crystal  space group  theory  elastic Debye temperature [K]
CTiV  R3m, No. 160  PBE  432.9